Simulation summary

Formula & System & Theory & Remark & Vertical (Franck–Condon) transition level from charge state -2 to -1, above E$_V$ of Si [eV] & Franck-Condon shift in the final state of the -2 → -1 charge transition [eV] & Mass-weighted structural difference between the equilibrium geometries in charge states -1 and -2 [amu^½ Å] \\
\hline
silicon monovacancy near the interface of HfO$_2$ with the (001) face of silicon & 3.0 Å into the Si from interface 2, the lower (001) face of Si against HfO2, at a site bonded to 4 Si & hybrid DFT (HSE06) & one site in one model; one charge is only metastable; this method missed its lab check & 0.87 & 0.39 & 3.5 \\